First-principles data

the gas-phase dissociative electron attachment e⁻ + Mo(OH)3 → Mo(OH)2⁻ + OH by B2GP-PLYP-D3(BJ)//ωB97X-D3(BJ) (remark: not checked against measurements; spin-contaminated) -> thermochemical threshold energy at 0 K 3.75 eV
gas-phase dissociative ionization e⁻ + 1,2,4,5-C6H2F4 → C6HF4 (SMILES Fc1[c]c(F)c(F)cc1F) + H⁺ + 2 e⁻, parent molecule: 1,2,4,5-tetrafluorobenzene by B2GP-PLYP-D3(BJ)//ωB97X-D3(BJ) (remark: this method's mean absolute error is over its lab check's limit) -> thermochemical threshold energy at 0 K 18.61 eV